Computed values

(111) surface of cubic P-43m ZrO2, bare, lowest termination found
functional: r2SCAN+rVV10
remark: not checked against measurements; keeps its phase only while its symmetry is held
surface energy: 1.39 J/m²